Simulation summary

According to ωB97M-V with measured sublimation enthalpies, the reaction MoOF4(g) + 3 CH3CH2OH(g) → Mo(s) + 3 CH3CHO(g) + H2O(g) + 4 HF(g) (remark: this method missed its lab check) has a reaction enthalpy at 298 K of 1.81 eV.